Simulation summary

Be (P63/mmc), shear plane (0001), shear direction [1-100], remaining stresses zero / DFT-r2SCAN / lowest phonon frequency (over a small supercell's wavevectors without the translations, negative if imaginary, at 12.2% shear strain) 8.55 THz
short-circuited IrO2(100)/Hf0.5Zr0.5O2(001)/IrO2(100) capacitor with a polar Pca2_1 film and O-terminated electrodes, 8 cation planes thick, ordered alloy, rutile IrO2 strained to fit the film, abrupt single-domain model, polarization counted from cubic fluorite, with 1 O removed for each outermost cation at its top interface, polarized toward the top interface / PBEsol on r2SCAN+rVV10 geometries (remark: not checked against measurements; some inner layers became tetragonal or distorted; an electrode reconstructed) / out-of-plane electric field in the film (negative if it opposes the polarization) -9.8 MV/cm
Bi diffusion along the coincident-site Rh(111)/SiO2(0001) heterointerface (O-terminated α-quartz SiO2), 13:4 coincidence cell, rotation angle 13.9°, SiO2 strained by -1.5% and -1.5% / DFT-PBEsol (remark: the same calculation in r2SCAN missed its lab check; an idealized interface) / activation energy including any defect formation (along [-101]) 2.84 eV / activation energy including any defect formation (along [1-21]) 2.84 eV
gaseous Cu(MeCp)2, name: bis(methylcyclopentadienyl)copper / ωB97M-V//ωB97X-D3(BJ) / C 2p share of the extra electron's orbital in the relaxed anion 72 % / Cu 3d share of the extra electron's orbital in the relaxed anion 24 % / root-mean-square radius of the extra electron's orbital in the relaxed anion 2.1 Å
clean (10-10)-oriented AlN surface, N atom (in C10H24N3W; bonded to 2 C and W, and to Al of the surface) of reacted W(NtBu)2(NMe2)2 (split into C10H24N3W (on Al and N) and C2H6N (on Al)), adsorbate coverage of 0.59 per nm² / r2SCAN on r2SCAN+rVV10 geometries (remark: other products may be lower) / Bader charge of N (ground state) -1.40 e / Bader charge of N (with the core hole, counting its charge) -1.28 e / adsorbate's gain of Bader electrons with the core hole (which overstates the charge transfer) 0.25
the reaction HCOOH* → HCO* + OH* on Rh(211) precovered with 1.7 (MeCp) per nm², 1.78 nm² cell / harmonic transition-state theory on r2SCAN+rVV10//rev-vdW-DF2 (remark: the same calculation in rev-vdW-DF2 missed its lab check on clean surfaces' barriers; the layer has a lower arrangement that the search missed; any barrier to entering the layer is left out; the slab's lower magnetic state isn't used) / log10 of the reaction probability per collision from the gas (300 °C, if the layer doesn't block it) 0.0
In-Ga-O in the amorphous phase (In:Ga at. ratio 2:1), O atom (bonded to 3 In and 1 Ga; 3.28 Å from the defect) at an O vacancy with one H 2.6 Å away (charge -1; as H on metal; the missing O was bonded to 2 In and 1 Ga; the metals nearest to the vacant site are In at 1.4 Å, In at 1.9 Å, Ga at 2.2 Å, In at 3.4 Å and In at 3.4 Å) / HSE06 on r2SCAN geometries (remark: such values missed their lab check; a learned potential made the glass; metals trap two of the electrons, and in HSE06 such forms are almost never as stable as charge +1) / quadrupole coupling C_Q of ¹⁷O 2.63 MHz
m-O2Zr, oxygen self-interstitial (O_i), net magnetization 1 μB (q = -1), 0 μB (q = -2) / DD-r2SCAN (remark: one charge is never the lowest (negative U); such barriers missed their lab check, and real ones can be far lower) / classical capture barrier from the configuration-coordinate curves (electron capture at charge -1) 0.34 eV / Marcus capture barrier (electron capture at charge -1) 0.47 eV
amorphous phase of La2Si2O7, reaction Si-O + NH3 → Si-NH2 + H-O of one molecule with one Si-O bond, for one 1.63 Å Si–O bond chosen for a low-energy transition state, attacked Si bonded to 4 O, leaving O bonded to 1 Si and 2 La at 100° and 130° to that bond / r2SCAN+rVV10 (remark: barely checked against measurements; a learned potential made the glass; other bonds change too; probably about 0.2 eV too low, to judge by coupled cluster on molecules; the search is unsure in glasses with a metal; the highest of 3 saddles; includes a lasting rearrangement of the glass) / transition-state energy (relative to the free gas and the empty glass) 0.39 eV
hydroxylated m-HfO2(-111) surface with terminal OH, bridging OH and H2O coverages of 2.3, 2.3 and 2.3 nm⁻², surface Hf atom (bonded to 6 O and H; 2.0 Å below the adsorbate-free surface's top heavy atom) beside the adsorbed product of the step O-H* + SiH3(NiPr2) → O-SiH3* + HNiPr2, adsorbate coverage of 0.76 per nm² / HSE06 ΔSCF on r2SCAN+rVV10 geometries (remark: its lab check passed, but had no case like this; its calibration, in a metal, may not carry over; the product may have lower forms; less sure for a transition metal in a compound) / core-level Hf 4f7/2 binding energy (from the vacuum level of the adsorbate-free surface, calibrated to one measured line) 21.11 eV
oxygen vacancy near the interface between amorphous Al2O3 and ZnO(11-20), 2.1 Å into the amorphous Al2O3 from interface 1, total charge +2, reaction: H in the O vacancy + H on a nearby anion → the vacancy + H2 / HISS + transition-state theory with a kT/h prefactor (remark: one path at one site in one model; only one step of a longer route, starting from an intermediate; not checked against measurements) / log10 of the zero-point-corrected reverse rate per second (at 125 °C) 7.4 / log10 of the zero-point-corrected reverse rate per second (at 400 °C) 9.9
luzonite Ga0.75Al0.25As (P-43m), lithium interstitial (Li_i), atomically ordered alloy / DFT-HSE06 (remark: a lower state may be missing; this method missed its lab check) / highest stable charge 1 e / lowest stable charge 0.00 e
Ge_i near the HfO2/SiO2/Si0.75Ge0.25(001) interface (Si0.75Ge0.25 strained to Si), 2.3 Å into the amorphous SiO2 from interface 4, the lower (001) face of Si0.75Ge0.25 against SiO2, bonded to 3 O at charge +2, bonded to 1 H + 1 O + 1 Si at charge 0 / DFT-HSE06 (remark: one site in one model; this method missed its lab check) / isotropic Ge-73 hyperfine coupling of the atom with the most spin (charge state +1) 7.3 MHz
P-3m1 hexagonal La2O3 (0001) film, free-standing, 8 cation layers, pristine surface, indexed using lattice parameters 3.9, 3.9 and 6.1 Å / HSE06 on r2SCAN+rVV10 geometries (remark: not checked against measurements; the k-mesh can miss a band edge) / electron affinity (from the bulk band edge, mean of both faces) 0.91 eV
the gas-phase abstraction RhH(CO)4 + NH2 → Rh(CO)4 + NH3 / transition-state theory with Eckart tunneling on r2SCAN-D4//ωB97X-D3(BJ) (remark: not checked against measurements; overstated, as the saddle lies below the reactants) / log10 of the rate constant in cm³ molecule⁻¹ s⁻¹ (100 °C, high-pressure limit) -11.5 / log10 of the rate constant in cm³ molecule⁻¹ s⁻¹ (200 °C, high-pressure limit) -11.7 / log10 of the rate constant in cm³ molecule⁻¹ s⁻¹ (300 °C, high-pressure limit) -11.8 / log10 of the rate constant in cm³ molecule⁻¹ s⁻¹ (400 °C, high-pressure limit) -11.8
In-Zn-O in the amorphous phase (In:Zn at. ratio 1:2), O atom (of a hydroxyl; neighbours Zn at 2.02 Å (which has 4 O), In at 2.15 Å (6 O), In at 2.26 Å (6 O); H at 1.003 Å; 1.0 Å from the defect) at interstitial H (charge +1; as a hydroxyl; nearest metals Zn at 2.2 Å, Zn at 2.5 Å, In at 2.6 Å, In at 2.6 Å and In at 2.8 Å), convolved with a 1 eV broadening function, energies calibrated on the observed peak of ZnO / r2SCAN with half a core hole (remark: such values missed their lab check; a learned potential made the glass) / onset of the O K-edge absorption (where the cross-section reaches 0.25 Mb) 533.39 eV / centroid of the O K-edge absorption (over 528 to 548 eV) 540.33 eV / peak energy of the O K-edge absorption (1st of 2 peaks) 534.8 eV / peak energy of the O K-edge absorption (2nd of 2 peaks) 541.2 eV
reaction HOCl + SiH(OH)3 → HCl + Si(OH)4 in aqueous solution, 1 M undissociated species in pure water, implicit solvent only / ωB97M-V/SMD//B3LYP-D4 (remark: checked against only a few measurements) / Gibbs energy of reaction at 25 °C -361.0 kJ/mol / electronic energy of reaction -369.1 kJ/mol
hydroxylated anatase TiO2(001), with 4.7 terminal OH per nm², C atom (in C4H10AlO; bonded to 3 H and C; one of 2 alike) of the adsorbed product of the step O-H* + AlMe2(OiPr) → O-AlMe(OiPr)* + CH4, coverage 0.78 per nm² / r2SCAN ΔSCF on r2SCAN+rVV10 geometries (remark: not checked against measurements; the real surface's full reconstruction is left out; the product may have lower forms) / core-level C 1s binding-energy shift (relative to C bonded to 3 H and C in gaseous AlMe2(OiPr)) -0.35 eV / initial-state part of the C 1s shift (relative to C bonded to 3 H and C in gaseous AlMe2(OiPr)) 0.52 eV / final-state (screening) part of the C 1s shift (relative to C bonded to 3 H and C in gaseous AlMe2(OiPr)) -0.87 eV
wurtzite GaN (P63mc), defect pair of the beryllium interstitial and boron incorporated on the gallium sublattice (Be_i–B_Ga), ground-state structure at each charge state q / DFT-r2SCAN (remark: not checked against measurements) / relaxation volume (charge 0) 3.7 Å³ / slope of the formation energy with tensile biaxial strain in the (001) plane (charge 0) -184 meV/% / slope of the formation energy with tensile strain under uniaxial stress along [100] (charge 0, minimum over orientations) -155 meV/% / slope of the formation energy with tensile strain under uniaxial stress along [100] (charge 0, maximum over orientations) 123 meV/%
reaction Pt(CH2CHCH2)2(g) → Pt(s) + 2 CH2CCH2(g) + H2(g) / ωB97M-V with measured sublimation enthalpies (remark: this method missed its lab check) / reaction enthalpy at 298 K 1.21 eV
CH3CCH on θ-CuAl2(101), Al/Cu termination / detailed balance with unit sticking on r2SCAN+rVV10//rev-vdW-DF2 (remark: the same calculation in rev-vdW-DF2 missed its lab check on binding energies) / log10 of the desorption rate constant in s⁻¹ (200 °C) -4.7 / log10 of the desorption rate constant in s⁻¹ (300 °C) -0.9 / log10 of the desorption rate constant in s⁻¹ (400 °C) 1.8
DMATMS adsorbed on the bare Ru(10-10) surface, coverage 1.09 per nm², reacted: split into SiC4H12N (on Ru) and CH3 (on Ru), 1 Si-C bond opened / rev-vdW-DF2 (remark: the same calculation in r2SCAN+rVV10 missed its lab check; other products may be lower) / reactive adsorption energy from the gas (negative if exothermic) -2.51 eV
In-Zn-O in the amorphous phase (In:Zn at. ratio 5:1), O atom (neighbours Zn at 2.00 Å (which has 5 O), In at 2.09 Å (6 O), In at 2.12 Å (6 O); 2.66 Å from the defect) at an O vacancy (charge +2; the missing O was bonded to 4 In; nearest metals In at 2.0 Å, In at 2.5 Å, In at 2.9 Å, In at 3.0 Å and Zn at 3.2 Å) / r2SCAN with half a core hole (remark: such values missed their lab check; a learned potential made the glass; includes a lasting rearrangement of the glass) / shift of the onset of the O K-edge absorption (relative to the same atom without the defect) -0.37 eV / shift of the centroid of the O K-edge absorption (relative to the same atom without the defect) -0.09 eV
alpha-quartz O2Si, defect pair of sulfur incorporated on the oxygen sublattice and nitrogen incorporated on the oxygen sublattice (S_O–N_O), charge 0, spin 1/2, about C1 symmetry, nucleus: Si with 2 O at 1.61 to 1.62 Å, 1 N at 1.68 Å and 1 S at 2.09 Å, 1.68 Å from the atom with the most spin / PBEsol on HSE06 geometries (remark: the isotropic part lacks core polarization) / isotropic ²⁹Si hyperfine coupling a 30.6 MHz / axial ²⁹Si hyperfine coupling b (A∥ = a + 2b) -0.93 MHz